| Compound | Theory | Result |
|---|---|---|
| eta-Ti<sub>4</sub>Cu<sub>2</sub>O | DFT-r2SCAN | compression modulus 166 GPa |
| interface between Ir(001) and spinel-type MgGa<sub>2</sub>O<sub>4</sub>(001) | r2SCAN+rVV10 | interface spacing 2.15 Å |
| Ge(001) with a Lu overlayer | r2SCAN with HSE06 band edges | electron barrier height 0.0322 eV; hole barrier height 0.620 eV |
| P63/mmc Mg(0001) on P-3m1 PtSe2(0001) | r2SCAN+rVV10 | separation work 0.775 J/m^2; shortest nearest-neighbour distance across the interface 2.65 Å; interfacial contact potential -1.10 eV |